Relaxed structures from a DFT study of Zr on Al's site next to Zr on Al's site in Al2O3 (R-3c)

They can include metastable forms and reference structures, such as a clean host or a free molecule. Learned potentials proposed many of the starting structures, and made any amorphous part.

A periodic cell (Al74O114Zr2), relaxed in DD-r2SCAN (32.2% exact exchange):
190
Lattice="4.7188 10.8976 -4.2966 7.0782 -9.5354 -4.2966 -11.797 -1.3622 -4.2966" pbc="T T T"
O -0.729 -1.475 -11.82
O 1.638 0.113 -11.815
O -0.903 1.361 -11.815
Al 0.002 -0.01 -10.988
Al 0.001 -2.733 -10.511
Al -2.355 1.365 -10.505
Al 2.359 1.362 -10.497
O -1.636 -5.332 -9.659
O -3.797 -4.086 -9.667
O 0.908 -4.095 -9.668
O -1.634 -2.837 -9.671
O 3.076 -2.843 -9.674
O -3.985 -1.257 -9.681
O 0.711 -1.267 -9.7
O 5.45 -1.253 -9.676
O -1.451 -0.008 -9.676
O 3.272 0.003 -9.651
O 5.46 1.25 -9.7
O -3.98 1.253 -9.659
O 0.725 1.25 -9.651
O -1.641 2.843 -9.674
O 3.079 2.833 -9.651
O -3.799 4.088 -9.66
O 0.906 4.103 -9.7
O -1.642 5.346 -9.667
Al 2.344 -1.391 -8.852
Al 4.75 2.725 -8.852
Al -0.017 2.751 -8.852
Al -0.002 -5.452 -8.828
Al -4.719 -5.441 -8.825
Al -2.368 -1.374 -8.837
Al 7.092 -1.364 -8.837
Al -4.696 2.727 -8.818
Al -2.361 6.814 -8.828
Al -2.359 -4.093 -8.358
Al 2.353 -4.115 -8.356
Al -4.709 0.005 -8.356
Al -0.045 -0.02 -8.381
Al 4.757 -0.029 -8.381
Al 9.441 0.004 -8.358
Al -2.381 4.105 -8.356
Al 2.364 4.135 -8.381
Al -4.717 -8.165 -8.345
Al -4.728 8.171 -8.345
O 1.547 -0.303 -7.556
O 4.206 1.491 -7.556
O 1.323 2.897 -7.556
O -0.918 -9.536 -7.518
O -3.081 -8.287 -7.518
O -5.445 -6.7 -7.512
O -0.729 -6.71 -7.518
O 1.439 -5.466 -7.519
O -3.273 -5.444 -7.523
O -5.442 -4.209 -7.516
O -0.727 -4.208 -7.52
O 3.989 -4.201 -7.517
O 1.63 -2.691 -7.509
O -3.081 -2.627 -7.523
O 6.362 -2.615 -7.526
O -5.569 -1.403 -7.53
O -0.938 -1.377 -7.528
O 3.81 -1.395 -7.548
O 8.533 -1.354 -7.523
O -3.087 -0.117 -7.526
O 6.379 -0.124 -7.528
O -5.421 1.486 -7.514
O -0.755 1.484 -7.548
O 8.726 1.475 -7.52
O -3.274 2.731 -7.517
O 6.233 2.758 -7.509
O -5.431 3.984 -7.509
O -0.787 4.019 -7.509
O 4.021 3.997 -7.548
O 8.732 3.979 -7.519
O -7.791 5.564 -7.516
O -3.094 5.573 -7.519
O 1.635 5.586 -7.528
O -5.632 6.808 -7.512
O -0.922 6.819 -7.52
O -3.088 8.072 -7.518
Al -7.072 -6.812 -6.677
Al -2.369 -6.809 -6.692
Al 2.354 -6.817 -6.677
Al -4.704 -2.747 -6.68
Al -0.019 -2.737 -6.688
Al 4.737 -2.737 -6.686
Al 9.449 -2.701 -6.68
Al -7.039 1.389 -6.657
Al -2.38 1.352 -6.686
Zr 2.359 1.362 -6.658
Al 7.098 1.352 -6.688
Al -4.722 5.455 -6.677
Al -0.002 5.471 -6.688
Al 4.719 5.471 -6.686
Al -2.353 9.542 -6.692
Al 2.366 -9.53 -6.214
Al -0.001 -5.455 -6.209
Al -4.727 -5.446 -6.214
Al 4.705 -5.446 -6.201
Al 2.358 -1.49 -6.224
Al -7.048 -1.365 -6.186
Al -2.38 -1.376 -6.22
Al 7.099 -1.373 -6.22
Al -4.71 2.734 -6.201
Al -9.451 2.752 -6.186
Al -0.111 2.789 -6.224
Al 4.829 2.787 -6.224
Al -2.365 6.814 -6.209
Al 2.357 6.835 -6.22
Al 7.082 6.798 -6.201
O 3.091 -8.063 -5.371
O 0.923 -6.812 -5.378
O 5.627 -6.806 -5.362
O -1.641 -5.552 -5.379
O 3.08 -5.566 -5.364
O -8.718 -3.984 -5.362
O -4 -3.978 -5.374
O 0.715 -3.992 -5.363
O 5.447 -3.991 -5.368
O 3.286 -2.786 -5.368
O -6.16 -2.729 -5.363
O -1.456 -2.732 -5.385
O -8.718 -1.471 -5.386
O -4 -1.481 -5.37
O 0.706 -1.497 -5.371
O 5.484 -1.519 -5.373
O 3.219 -0.131 -5.371
O -1.699 0.096 -5.373
O -8.524 1.359 -5.386
O -3.821 1.364 -5.368
O 0.636 1.364 -5.371
O 5.661 1.36 -5.371
O -6.349 2.615 -5.362
O -1.697 2.633 -5.368
O 3.221 2.853 -5.371
O -4.002 4.201 -5.364
O 0.71 4.223 -5.371
O 5.487 4.239 -5.368
O -1.456 5.462 -5.363
O 3.291 5.509 -5.373
O 0.721 6.712 -5.385
O 5.451 6.713 -5.368
O 3.077 8.29 -5.37
O 0.913 9.538 -5.374
O 7.792 -5.545 -5.337
O -6.339 0.111 -5.337
Al 4.722 -8.174 -4.531
Al -2.366 -4.074 -4.541
Al 2.35 -4.108 -4.521
Al -0.113 -0.059 -4.517
Al 4.826 -0.068 -4.517
Al -9.438 0 -4.541
Al -4.712 -0.004 -4.528
Al -2.374 4.105 -4.521
Al 2.364 4.213 -4.517
Al 4.711 8.169 -4.528
Al 2.386 -6.802 -4.059
Al 4.716 -2.753 -4.053
Al -4.725 -2.723 -4.062
Al -0.001 -2.736 -4.059
Al -2.383 1.378 -4.053
Zr 2.359 1.362 -4.084
Al -0.01 5.454 -4.059
Al 4.744 5.46 -4.053
Al -7.072 1.355 -4.049
O 1.642 -5.342 -3.22
O -0.918 -4.08 -3.23
O 3.805 -4.1 -3.212
O 1.637 -2.86 -3.218
O -3.095 -2.83 -3.227
O -5.438 -1.256 -3.226
O -0.791 -1.288 -3.233
O 4.019 -1.276 -3.194
O 1.322 -0.172 -3.185
O -3.284 0.006 -3.219
O -0.756 1.244 -3.194
O 4.205 1.231 -3.185
O -5.44 1.254 -3.216
O -3.095 2.84 -3.212
O 1.549 3.027 -3.185
O -0.937 4.098 -3.218
O 3.814 4.118 -3.194
O 1.639 5.414 -3.233
Al -2.387 -1.365 -2.383
Al 2.363 -1.41 -2.36
Al -0.044 2.745 -2.36
Al -0.018 -0.026 -1.889
O -1.644 -0.113 -1.066
O 0.725 1.474 -1.089
O 0.906 -1.377 -1.041

A periodic cell (Al74O114Zr2, charge -1, net moment 1 μB), relaxed in DD-r2SCAN (32.2% exact exchange):
190
Lattice="4.7188 10.8976 -4.2966 7.0782 -9.5354 -4.2966 -11.797 -1.3622 -4.2966" pbc="T T T"
O -0.725 -1.466 -11.813
O 1.637 0.111 -11.816
O -0.925 1.369 -11.796
Al -0.001 -0.001 -10.982
Al 0.004 -2.723 -10.505
Al -2.354 1.364 -10.497
Al 2.362 1.356 -10.515
O 0.908 -4.09 -9.665
O -1.628 -2.827 -9.66
O 3.066 -2.836 -9.683
O -3.972 -1.257 -9.679
O 0.719 -1.254 -9.678
O 5.458 -1.254 -9.688
O -1.445 -0.004 -9.671
O 3.279 -0.02 -9.709
O 5.463 1.242 -9.718
O -3.979 1.251 -9.665
O 0.722 1.25 -9.676
O -1.642 2.837 -9.674
O 3.081 2.833 -9.687
O -3.798 4.089 -9.668
O 0.916 4.088 -9.66
O -1.646 5.349 -9.656
O -1.649 -5.315 -9.612
O -3.816 -4.046 -9.608
Al 2.361 -1.365 -8.855
Al 4.727 2.703 -8.887
Al -4.747 -5.409 -8.784
Al 0.003 -5.448 -8.821
Al -2.353 -1.362 -8.828
Al 7.092 -1.37 -8.832
Al -4.706 2.721 -8.826
Al -0.005 2.728 -8.843
Al -2.361 6.819 -8.83
Al 2.352 -4.087 -8.357
Al -4.713 -0.003 -8.358
Al -0.004 -0.001 -8.365
Al 4.746 -0.04 -8.401
Al 9.445 -0.001 -8.359
Al -2.366 4.093 -8.359
Al -4.728 8.176 -8.359
Al -4.728 -8.152 -8.299
Al -2.362 -4.084 -8.33
Al 2.377 4.078 -8.349
O 4.053 1.434 -7.664
O 3.815 -1.403 -7.578
O 1.648 -0.134 -7.574
O -0.76 1.47 -7.559
O -0.743 3.973 -7.552
O 4.053 3.991 -7.586
O -0.917 -9.537 -7.526
O -3.082 -8.282 -7.499
O -5.464 -6.691 -7.468
O -0.723 -6.7 -7.51
O -3.28 -5.429 -7.477
O 1.444 -5.445 -7.515
O -5.459 -4.195 -7.497
O -0.72 -4.196 -7.508
O 3.971 -4.193 -7.506
O -3.067 -2.613 -7.503
O 1.627 -2.623 -7.526
O 6.34 -2.597 -7.513
O -5.572 -1.403 -7.538
O -0.909 -1.359 -7.521
O 8.527 -1.348 -7.513
O -3.082 -0.117 -7.523
O 6.37 -0.119 -7.536
O -5.405 1.486 -7.511
O 8.725 1.47 -7.523
O -3.266 2.731 -7.518
O 1.44 2.71 -7.543
O 6.212 2.706 -7.55
O -5.415 3.988 -7.518
O 8.708 3.977 -7.514
O 1.642 5.535 -7.491
O -7.797 5.579 -7.511
O -3.089 5.567 -7.525
O -5.627 6.817 -7.504
O -0.919 6.809 -7.518
O -3.082 8.069 -7.534
O -7.887 2.825 -7.385
Al 2.439 1.314 -6.803
Al -7.091 -6.811 -6.671
Al -2.363 -6.805 -6.671
Al 2.353 -6.814 -6.689
Al -4.703 -2.735 -6.677
Al -0.005 -2.727 -6.681
Al 4.712 -2.721 -6.684
Al 9.438 -2.691 -6.653
Al 7.11 1.337 -6.689
Al -2.377 1.352 -6.686
Al -0.035 5.437 -6.676
Al -4.716 5.455 -6.681
Al 4.742 5.47 -6.708
Al -2.352 9.54 -6.707
Al -7.031 1.41 -6.645
Al 4.835 2.725 -6.305
Al 2.371 -9.535 -6.219
Al -4.727 -5.454 -6.182
Al 0 -5.448 -6.204
Al 4.686 -5.424 -6.2
Al -7.044 -1.351 -6.213
Al -2.363 -1.368 -6.208
Al 2.358 -1.396 -6.236
Al 7.084 -1.366 -6.205
Al -4.702 2.734 -6.203
Al -0.048 2.676 -6.245
Al -2.376 6.821 -6.212
Al 2.373 6.816 -6.209
Al 7.098 6.822 -6.206
Al -9.519 2.772 -6.086
O 3.241 2.499 -5.687
O 3.181 0.007 -5.511
O 0.807 1.261 -5.504
O 3.088 -8.064 -5.375
O 0.924 -6.818 -5.39
O -1.638 -5.56 -5.37
O 3.071 -5.557 -5.367
O -8.705 -3.959 -5.377
O -3.997 -3.982 -5.355
O 0.724 -3.983 -5.373
O 5.426 -3.968 -5.354
O -6.16 -2.723 -5.371
O -1.452 -2.731 -5.385
O 3.269 -2.739 -5.376
O -3.99 -1.481 -5.365
O 0.718 -1.493 -5.378
O 5.456 -1.49 -5.376
O -8.721 -1.449 -5.399
O -1.664 0.098 -5.371
O 5.685 1.346 -5.404
O -3.813 1.355 -5.371
O -1.674 2.6 -5.378
O -3.997 4.203 -5.366
O 0.483 4.187 -5.402
O 5.475 4.191 -5.383
O -1.507 5.489 -5.351
O 3.426 5.579 -5.443
O 0.729 6.684 -5.358
O 5.51 6.733 -5.355
O 3.081 8.294 -5.368
O 0.914 9.529 -5.377
O 5.584 -6.793 -5.339
O -6.336 0.113 -5.337
O -8.519 1.376 -5.346
O -6.319 2.616 -5.33
O 7.743 -5.521 -5.225
Al 4.76 -0.018 -4.569
Al 4.709 -8.176 -4.52
Al -2.351 -4.09 -4.53
Al 2.351 -4.086 -4.53
Al -9.456 0.009 -4.54
Al -4.713 -0.007 -4.53
Al -0.039 -0.036 -4.529
Zr 2.338 3.969 -4.53
Al -2.366 4.089 -4.531
Al 4.72 8.169 -4.528
Al 2.368 -6.808 -4.072
Al -4.718 -2.733 -4.059
Al -0.002 -2.72 -4.065
Al 4.704 -2.717 -4.057
Al -2.373 1.365 -4.063
Zr 2.38 1.479 -4.063
Al 4.757 5.484 -4.063
Al -7.074 1.358 -4.046
Al -0.042 5.466 -4.023
O -0.906 -4.073 -3.261
O 1.652 -5.339 -3.229
O 3.804 -4.081 -3.216
O -3.093 -2.853 -3.215
O 1.637 -2.845 -3.225
O -5.433 -1.263 -3.233
O -0.792 -1.285 -3.238
O 3.989 -1.235 -3.235
O -3.281 -0.003 -3.222
O -5.437 1.249 -3.215
O -0.757 1.258 -3.209
O 4.235 1.262 -3.191
O -3.1 2.835 -3.224
O -0.967 4.103 -3.188
O 1.292 -0.13 -3.15
O 1.537 5.441 -3.082
O 1.477 2.949 -2.905
Al -2.38 -1.374 -2.387
Al 2.345 -1.368 -2.384
Al -0.117 2.724 -2.287
Al -0.024 -0.022 -1.885
O -1.653 -0.11 -1.067
O 0.905 -1.376 -1.035
O 0.664 1.457 -1.006

A periodic cell (Al74O114Zr2, charge +1, net moment 1 μB), relaxed in r2SCAN:
190
Lattice="4.7594 10.9914 -4.332 7.1392 -9.6175 -4.332 -11.8986 -1.3739 -4.332" pbc="T T T"
O -0.734 -1.488 -11.919
O 1.652 0.115 -11.912
O -0.911 1.373 -11.912
Al 0 -0.011 -11.087
Al -0.001 -2.757 -10.594
Al -2.38 1.377 -10.591
Al 2.379 1.374 -10.588
O -1.65 -2.861 -9.752
O 3.107 -2.868 -9.753
O -4.027 -1.268 -9.761
O 0.717 -1.273 -9.775
O 5.497 -1.267 -9.756
O -1.466 -0.006 -9.756
O 5.502 1.258 -9.775
O -1.658 2.864 -9.753
O 0.918 4.136 -9.775
O -1.648 -5.377 -9.74
O -3.832 -4.123 -9.749
O 0.918 -4.127 -9.745
O 3.296 0.003 -9.725
O -4.021 1.262 -9.74
O 0.734 1.265 -9.725
O 3.107 2.853 -9.725
O -3.832 4.121 -9.738
O -1.654 5.389 -9.745
Al -4.761 -5.488 -8.9
Al -0.001 -5.495 -8.901
Al -2.394 -1.389 -8.915
Al 2.365 -1.41 -8.933
Al 7.158 -1.378 -8.915
Al -4.737 2.751 -8.89
Al -0.025 2.778 -8.933
Al 4.797 2.753 -8.933
Al -2.379 6.869 -8.901
Al -0.063 -0.02 -8.459
Al 4.807 -0.044 -8.459
Al 2.393 4.185 -8.459
Al -4.76 -8.234 -8.406
Al -2.381 -4.127 -8.426
Al 2.373 -4.148 -8.421
Al -4.748 0.008 -8.422
Al 9.522 0.002 -8.426
Al -2.4 4.14 -8.421
Al -4.769 8.239 -8.406
O -0.927 -9.618 -7.58
O -3.107 -8.359 -7.58
O -5.492 -6.757 -7.574
O -0.736 -6.768 -7.58
O -3.302 -5.491 -7.587
O 1.451 -5.509 -7.579
O -5.491 -4.242 -7.579
O -0.734 -4.243 -7.582
O 4.023 -4.234 -7.577
O 1.645 -2.697 -7.572
O -3.109 -2.647 -7.588
O 6.415 -2.637 -7.59
O -5.631 -1.406 -7.591
O -0.944 -1.386 -7.591
O 3.834 -1.395 -7.598
O 8.605 -1.369 -7.588
O 1.559 -0.279 -7.617
O -3.112 -0.116 -7.59
O 6.431 -0.124 -7.591
O -5.469 1.497 -7.575
O -0.746 1.498 -7.598
O 4.22 1.49 -7.617
O 8.8 1.486 -7.582
O -3.299 2.754 -7.577
O 6.272 2.773 -7.572
O 1.357 2.91 -7.617
O -5.478 4.015 -7.569
O -0.779 4.045 -7.572
O 4.049 4.018 -7.598
O 8.804 4.012 -7.579
O -7.861 5.609 -7.579
O -3.118 5.619 -7.579
O 1.65 5.632 -7.591
O -5.682 6.866 -7.574
O -0.929 6.878 -7.582
O -3.114 8.142 -7.58
Al -2.389 -6.865 -6.755
Zr 2.379 1.374 -6.8
Al -2.372 9.623 -6.755
Al -7.134 -6.871 -6.734
Al 2.375 -6.874 -6.734
Al -4.745 -2.768 -6.739
Al -0.022 -2.76 -6.746
Al 4.778 -2.761 -6.744
Al 9.528 -2.725 -6.739
Al -7.091 1.416 -6.702
Al -2.401 1.364 -6.744
Al 7.16 1.361 -6.746
Al -4.762 5.501 -6.734
Al 0 5.52 -6.746
Al 4.76 5.518 -6.744
Al 2.387 -9.614 -6.262
Al -4.767 -5.491 -6.262
Al 0.002 -5.497 -6.259
Al 2.378 -1.504 -6.263
Al -2.401 -1.386 -6.272
Al 7.159 -1.387 -6.272
Al -0.113 2.814 -6.263
Al 4.872 2.811 -6.263
Al -2.383 6.868 -6.259
Al 2.379 6.893 -6.272
Al 4.741 -5.49 -6.247
Al -7.103 -1.381 -6.228
Al -9.532 2.783 -6.228
Al -4.746 2.76 -6.247
Al 7.142 6.851 -6.247
O 3.114 -8.133 -5.413
O 0.929 -6.867 -5.421
O 5.673 -6.866 -5.406
O -1.653 -5.598 -5.424
O 3.105 -5.612 -5.406
O 7.858 -5.598 -5.387
O -8.791 -4.019 -5.406
O -4.033 -4.011 -5.42
O 0.723 -4.019 -5.408
O 5.491 -4.022 -5.412
O -6.213 -2.755 -5.408
O 3.313 -2.799 -5.405
O -1.465 -2.749 -5.429
O -8.791 -1.479 -5.436
O -4.035 -1.491 -5.417
O 0.717 -1.5 -5.415
O 5.522 -1.526 -5.423
O 3.214 -0.076 -5.415
O -6.398 0.115 -5.387
O -1.703 0.102 -5.423
O -8.603 1.37 -5.436
O -3.85 1.377 -5.412
O 0.706 1.375 -5.415
O 5.698 1.371 -5.415
O -6.403 2.64 -5.406
O -1.701 2.651 -5.405
O 3.217 2.821 -5.415
O -4.034 4.238 -5.406
O 0.721 4.249 -5.415
O 5.525 4.269 -5.405
O -1.464 5.504 -5.408
O 3.319 5.545 -5.423
O 0.73 6.764 -5.429
O 5.496 6.766 -5.412
O 3.106 8.361 -5.417
O 0.922 9.619 -5.42
Al 4.758 -8.245 -4.569
Al -2.386 -4.103 -4.583
Al 2.37 -4.144 -4.558
Al -0.115 -0.061 -4.567
Al 4.869 -0.069 -4.567
Al -9.519 0 -4.573
Al -4.753 -0.003 -4.568
Al -2.395 4.14 -4.558
Al 2.384 4.251 -4.567
Al 4.752 8.238 -4.568
Al 2.404 -6.862 -4.089
Al 0 -2.763 -4.09
Al 4.757 -2.777 -4.082
Al -4.764 -2.746 -4.094
Al -7.132 1.369 -4.074
Al -2.405 1.39 -4.082
Al -0.014 5.502 -4.09
Al 4.785 5.508 -4.082
Zr 2.379 1.374 -4.03
O -0.925 -4.117 -3.258
O -3.118 -2.854 -3.256
O -5.485 -1.265 -3.255
O -0.783 -1.291 -3.259
O 1.653 5.444 -3.259
O 1.654 -5.391 -3.245
O 3.836 -4.134 -3.237
O 1.65 -2.883 -3.243
O 4.047 -1.274 -3.231
O 1.356 -0.161 -3.212
O -3.309 0.005 -3.247
O -5.486 1.264 -3.242
O -0.748 1.253 -3.231
O 4.22 1.255 -3.212
O -3.119 2.865 -3.237
O 1.561 3.027 -3.212
O -0.943 4.133 -3.243
O 3.838 4.142 -3.231
Al -2.405 -1.377 -2.407
Al 2.391 -1.438 -2.37
Al -0.061 2.769 -2.37
Al -0.025 -0.029 -1.896
O 0.918 -1.387 -1.055
O -1.66 -0.113 -1.076
O 0.734 1.483 -1.104

A periodic cell (Al74O114Zr2), relaxed in r2SCAN:
190
Lattice="4.7594 10.9914 -4.332 7.1392 -9.6175 -4.332 -11.8986 -1.3739 -4.332" pbc="T T T"
O -0.735 -1.487 -11.917
O 1.652 0.115 -11.912
O -0.912 1.373 -11.912
Al 0.002 -0.01 -11.081
Al 0.001 -2.757 -10.595
Al -2.375 1.376 -10.59
Al 2.379 1.374 -10.58
O -1.649 -2.861 -9.751
O 3.103 -2.867 -9.754
O -4.02 -1.268 -9.761
O 0.718 -1.278 -9.779
O 5.497 -1.263 -9.755
O -1.463 -0.008 -9.755
O 5.506 1.26 -9.779
O -1.655 2.867 -9.754
O 0.914 4.138 -9.779
O -1.65 -5.378 -9.739
O -3.83 -4.121 -9.746
O 0.916 -4.13 -9.747
O 3.301 0.002 -9.731
O -4.014 1.264 -9.738
O 0.73 1.261 -9.731
O 3.106 2.858 -9.731
O -3.831 4.124 -9.74
O -1.656 5.392 -9.747
Al -4.76 -5.488 -8.9
Al -0.002 -5.499 -8.902
Al -2.388 -1.386 -8.912
Al 2.364 -1.402 -8.926
Al 7.153 -1.375 -8.912
Al 4.79 2.749 -8.926
Al -4.737 2.751 -8.893
Al -0.017 2.774 -8.926
Al -2.382 6.872 -8.902
Al -4.757 -8.235 -8.412
Al -2.379 -4.128 -8.425
Al 2.373 -4.15 -8.422
Al -4.75 0.005 -8.423
Al -0.045 -0.019 -8.447
Al 4.797 -0.03 -8.447
Al 9.523 0.004 -8.425
Al -2.401 4.14 -8.422
Al 2.385 4.169 -8.447
Al -4.769 8.241 -8.412
O -0.926 -9.618 -7.58
O -3.107 -8.359 -7.58
O -5.492 -6.758 -7.574
O -0.735 -6.768 -7.58
O -3.301 -5.491 -7.585
O 1.451 -5.513 -7.58
O -5.489 -4.245 -7.578
O -0.733 -4.244 -7.582
O 4.024 -4.237 -7.579
O 1.645 -2.713 -7.57
O -3.107 -2.65 -7.585
O 6.417 -2.638 -7.588
O -5.618 -1.415 -7.592
O -0.946 -1.388 -7.59
O 3.843 -1.407 -7.61
O 8.607 -1.366 -7.585
O 1.561 -0.304 -7.617
O -3.114 -0.118 -7.588
O 6.433 -0.125 -7.59
O -5.468 1.498 -7.576
O -0.761 1.497 -7.61
O 4.241 1.504 -7.617
O 8.801 1.488 -7.582
O -3.302 2.754 -7.579
O 6.285 2.781 -7.57
O 1.335 2.921 -7.617
O -5.478 4.018 -7.571
O 4.056 4.031 -7.61
O 8.807 4.013 -7.58
O -0.793 4.053 -7.57
O -7.858 5.613 -7.578
O -3.121 5.62 -7.58
O 1.65 5.634 -7.59
O -5.681 6.866 -7.574
O -0.93 6.878 -7.582
O -3.114 8.141 -7.58
Al -7.133 -6.871 -6.734
Al -2.39 -6.868 -6.749
Al 2.375 -6.875 -6.734
Al -4.745 -2.77 -6.737
Al -0.019 -2.761 -6.745
Al 4.778 -2.76 -6.743
Al 9.53 -2.724 -6.737
Al -7.101 1.401 -6.714
Al -2.4 1.363 -6.743
Zr 2.379 1.374 -6.718
Al 7.159 1.364 -6.745
Al -4.762 5.502 -6.734
Al -0.002 5.518 -6.745
Al 4.76 5.518 -6.743
Al -2.373 9.624 -6.749
Al 2.386 -9.613 -6.263
Al -4.768 -5.493 -6.263
Al -0.001 -5.502 -6.258
Al 2.378 -1.5 -6.273
Al -2.4 -1.387 -6.269
Al 7.16 -1.385 -6.269
Al -0.109 2.811 -6.273
Al 4.868 2.81 -6.273
Al -2.385 6.872 -6.258
Al 2.378 6.893 -6.269
Al 4.746 -5.493 -6.25
Al -7.109 -1.377 -6.235
Al -9.532 2.775 -6.235
Al -4.751 2.757 -6.25
Al 7.142 6.857 -6.25
O 3.118 -8.133 -5.415
O 0.931 -6.871 -5.422
O 5.676 -6.864 -5.407
O -1.655 -5.6 -5.423
O 3.107 -5.614 -5.408
O 7.859 -5.594 -5.382
O -8.793 -4.018 -5.407
O -4.034 -4.012 -5.419
O 0.721 -4.026 -5.406
O 5.493 -4.025 -5.412
O -6.213 -2.753 -5.407
O -1.468 -2.755 -5.429
O 3.314 -2.809 -5.411
O -8.793 -1.485 -5.43
O -4.034 -1.493 -5.414
O 0.712 -1.509 -5.415
O 5.531 -1.531 -5.417
O 3.245 -0.13 -5.415
O -6.394 0.112 -5.382
O -1.712 0.097 -5.417
O -8.597 1.371 -5.43
O -3.853 1.376 -5.412
O 0.644 1.375 -5.415
O 5.709 1.371 -5.415
O -6.403 2.638 -5.407
O -1.71 2.655 -5.411
O 3.248 2.876 -5.415
O -4.036 4.238 -5.408
O 0.716 4.259 -5.415
O 5.534 4.274 -5.411
O -1.468 5.509 -5.406
O 3.319 5.555 -5.417
O 0.727 6.77 -5.429
O 5.497 6.77 -5.412
O 3.103 8.361 -5.414
O 0.922 9.621 -5.419
Al 4.762 -8.244 -4.57
Al -2.386 -4.109 -4.58
Al 2.37 -4.143 -4.561
Al -0.112 -0.058 -4.557
Al 4.865 -0.068 -4.557
Al -9.519 0 -4.581
Al -4.753 -0.004 -4.568
Al -2.394 4.14 -4.561
Al 2.385 4.247 -4.557
Al 4.752 8.24 -4.568
Al 2.406 -6.861 -4.09
Al -0.001 -2.759 -4.091
Al 4.756 -2.776 -4.084
Al -4.766 -2.746 -4.093
Al -7.133 1.367 -4.08
Al -2.403 1.39 -4.084
Zr 2.379 1.374 -4.113
Al -0.01 5.501 -4.091
Al 4.784 5.507 -4.084
O -0.925 -4.115 -3.256
O -3.121 -2.855 -3.253
O -5.485 -1.267 -3.253
O -0.796 -1.298 -3.26
O 1.653 5.459 -3.26
O 1.656 -5.388 -3.247
O 3.838 -4.136 -3.239
O 1.651 -2.884 -3.244
O 4.053 -1.287 -3.22
O 1.334 -0.172 -3.213
O -3.312 0.006 -3.246
O 4.24 1.241 -3.213
O -5.487 1.265 -3.242
O -0.762 1.254 -3.22
O -3.121 2.865 -3.239
O 1.563 3.051 -3.213
O -0.944 4.133 -3.244
O 3.846 4.154 -3.22
Al -2.407 -1.376 -2.405
Al 2.384 -1.421 -2.382
Al -0.044 2.767 -2.382
Al -0.018 -0.025 -1.903
O -1.658 -0.114 -1.075
O 0.73 1.486 -1.098
O 0.914 -1.389 -1.05
